{"formula": "ordered PbHf0.5Ti0.5Se3", "sg": "#2", "xc": "PET-MAD-S 1.6 (machine-learned potential)", "remark": "doubtful: the cell and its end members may not have kept one structure", "energy of mixing from PbHfSe3 and PbTiSe3 in the P-1 structure [meV/atom]": 0.452}